Simulation summary

Q: What does r²SCAN give for Ti<sub>4</sub>WRu<sub>3</sub> [P4/mmm, No. 123]?
A: The atomic volume is 14.8 Å³ per atom.

Q: What does HSE give for a (100)-oriented Ni<sub>2</sub>AgSn surface [Ama2, No. 40] (4.4 Å thick film) (remark: doubtful: it includes the strain energy of another functional's geometry)?
A: The surface energy is 0.97 J/m².